| formula | space group | case | functional | remark | result | lab value |
|---|---|---|---|---|---|---|
| ordered AlTe0.5Se0.5 | R3m, rhombohedral | 2D sheet, 2 ML | PBEsol+D3(BJ) | doubtful | ionization energy 5.39 eV | - |
| PtIrSi2 | Pmn21, orthorhombic | (100) surface, 3.5 Å thick film | revPBE | - | theoretical band gap 0.00 eV | - |
| ThCr2Si2-type BaPd2As2 | - | (100) surface, 9.0 Å thick film | PW91 | doubtful | density of states within about 0.2 eV of the Fermi level 0.451 states/eV per atom | - |
| Ga3AsSb2 | I-4m2, tetragonal | (100) surface, 6.3 Å thick film | HSE06 | - | ionization energy 4.97 eV | - |
| SrTiNi2Sb2 | R3m, rhombohedral | (11-20) surface, 4.3 Å thick film | PBE | - | electron affinity 3.26 eV | - |
| θ-Al2O3 | C2/m | (100) surface, 5.8 Å film | BLYP | - | electron affinity 2.46 eV | Al2O3 (phase not stated): electron affinity = 1.35 eV |
| orthorhombic antimony sulfide | - | 2D sheet, 1 ML | HSE06@PBE | - | electron affinity 3.84 eV | - |
| Na2K2HCl3 | I4/mmm, tetragonal | - | PBEsol | - | elastic Debye temperature 282.3 K | - |
| Zr8N5 | P-4m2 | Sn substituting for Zr (site 1 of 4), 6.25% Sn | r²SCAN | - | density of states within about 0.4 eV of the Fermi level 0.463 states/eV per atom | - |
| B4PN3 | Pm-3m, cubic | - | PBE | doubtful: the cell and its end members may not have kept one structure | energy of mixing from BP and BN in the Fm-3m structure 572.4 meV/atom | - |
| half-Heusler titanium cobalt antimonide | - | - | MACE-MPA-0+D3(BJ) (machine-learned potential) | - | volume 16.4 Å³/atom | - |
| Cd2Sn3O8 | C2/m | (100) surface, 10.6 Å film | PBE0@PBE | - | ionization energy 7.99 eV | - |
| IrPd2 | Cmmm, orthorhombic | (010) surface, 17.4 Å thick film | PBEsol | - | work function 5.47 eV | - |
| face-centered tetragonal indium | - | (100) surface, 11.5 Å thick film | PET-OMat-S (machine-learned potential) | doubtful | surface energy 0.40 J/m2 | In (I4/mmm): mean surface energy = 0.63 J/m² (generally measured just below melting point) |
| ordered In0.8Ga0.2P | R3m, rhombohedral | (11-20) surface, 4.1 Å thick film | r2SCAN+D3(BJ)-ATM | - | surface energy 0.68 J/m2 | - |
| Lu4IrCuZn2 | R-3m, rhombohedral | - | PBEsol | - | lowest optical phonon at the zone centre (negative if imaginary) 69.37 cm⁻¹ | - |
| Ca2HfZrS6 | R3, rhombohedral | As replacing S (site 2 of 2), 1 in every 18 substituted | PBE | - | net spin moment of the cell 1 μB; largest spin moment on one atom 0.307 μB | - |
| B2 YIr | - | (110) surface, 19.1 Å thick film | LDA | doubtful: it includes the strain energy of another functional's geometry | surface energy 1.97 J/m2 | - |
| MgCdZnTe3 | P3m1, trigonal | In replacing Zn, 1 in every 4 substituted | mBJ | doubtful: the moment doesn't fit the electron count, so bands are partly filled on this k-mesh | net spin moment of the cell 0.556 μB; largest spin moment on one atom 0.160 μB | - |
| CuPt-ordered GaAlAs2 | R3m | (11-20) surface, 4.0 Å film | PBEsol | - | ionization energy 5.45 eV | - |
| antifluorite sodium oxide | - | (111) surface, 9.6 Å thick film | PBEsol | - | electron affinity 1.46 eV | - |
| ZrSiC2 | P3m1, trigonal | - | PET-OMat-S (machine-learned potential) | - | volume 13.5 Å³/atom | - |
| BiSb3O4Br4 | - | Sn replacing Sb (site 2 of 2) in a sheet, 1 in every 6 substituted | HSE03 | - | theoretical widest gap near the Fermi level 0.862 eV; theoretical gap between filled and empty levels 0.854 eV; net spin moment of the cell 1 μB; largest spin moment on one atom 0.173 μB | - |
| BePbAs2 | R3m, rhombohedral | - | r²SCAN | - | theoretical band gap 0.00 eV | - |
| Sn3S4Se2 | C2/m, monoclinic | - | PBE+D3(BJ) | - | volume 23.6 Å³/atom | - |
| Nb2CN | Pm, monoclinic | B replacing C (site 1 of 4), 25% B doping | r²SCAN | - | density of states within about 0.4 eV of the Fermi level 0.326 states/eV per atom | - |
| CePd2Ga2 | P4/nmm, tetragonal | (100) surface, 8.4 Å thick film | MACE-MPA-0 (machine-learned potential) | - | surface energy 1.02 J/m2 | - |
| RuPtNi4Si6 | I-42m, tetragonal | - | PBEsol | doubtful: the cell and its end members may not have kept one structure | energy of mixing from PtNi2Si3 and RuNi2Si3 in the P-4m2 structure -2.466 meV/atom | - |
| monoclinic HfO2 | P21/c | (010) surface, 7.8 Å film | PBEsol | - | electron affinity 1.81 eV | HfO2 (phase not stated): electron affinity = 2.5 eV |
| CdMnTi2O6 | Pc, monoclinic | neutral missing Ti atom (site 2 of 2), supercell size: 40 atoms, reference: pure elements | PBEsol | not the ground state; doubtful | defect formation energy 6.46 eV | - |
| Al3N2P | P3m1, trigonal | Zn replacing Al (site 3 of 6), 1 in every 18 substituted | PBE | - | density of states within about 0.4 eV of the Fermi level 0.069 states/eV per atom | - |
| Co3Al2GeO8 | Imm2, orthorhombic | neutral missing Co atom (4-fold site), periodic cell with 28 atoms | LDA | - | density of states within about 0.4 eV of the Fermi level 0.395 states/eV per atom; spin polarisation near the Fermi level 4.85 %; net spin moment of the cell 0.794 μB; largest spin moment on one atom 2.232 μB | - |